First-principles data

With PBEsol on rescaled r2SCAN geometries, we obtain for a free-standing 0.68 nm thick (11-20) film of Ru (P63/mmc) (5 atomic layers, with 5 H atoms/nm² adsorbed in an ordered layer on the top face, 300 K, current along [1-100]) (remark: not checked against measurements; functionals differ widely on its moments) a width-normalized ballistic conductance at ΔE_F = -0.2 eV of 6.45 G₀/nm, a width-normalized ballistic conductance at ΔE_F = -0.1 eV of 7.25 G₀/nm, a width-normalized ballistic conductance at ΔE_F = +0.1 eV of 6.46 G₀/nm and a width-normalized ballistic conductance at ΔE_F = +0.2 eV of 6.36 G₀/nm.
With DFT-r2SCAN, we obtain for an O atom (bonded to 3 Ga; 3.77 Å from the defect) at interstitial H (charge +1; as a hydroxyl; nearest metals Ga at 2.3 Å, Zn at 2.3 Å, Ga at 2.6 Å, Ga at 2.7 Å and Ga at 2.8 Å) in a-GaZnO (Ga:Zn = 5:1) (remark: such values missed their lab check; a learned potential made the glass; includes a lasting rearrangement of the glass) a ¹⁷O NMR quadrupolar coupling parameter C_Q of 5.74 MHz and a quadrupolar asymmetry of 0.36.